Formula, Symmetry, System, Theory, Result
Ti₂V₃Cu, R-3m, -, HSEsol, electronic DOS in a window of about ±0.2 eV centered on the Fermi energy 0.801 states/eV per atom; Hill shear modulus 75.90 GPa; VRH-averaged elastic modulus E 199.4 GPa; elastic tensor component C11 265.6 GPa; elastic tensor component C12 145.8 GPa; elastic tensor component C13 111.8 GPa
Cs₂InCl₅, P4/mmm, -, DFT-PBEsol, bulk modulus 12 GPa
ZnAl2SnN4, Pm, -, DFT-r2SCAN, cell volume per atom 11.9 Å³ per atom
Ag₂PdF₃Br, Amm2, cell parameters taken from K₂PdF₃Br, B1WC, calculated energy band gap 2.09 eV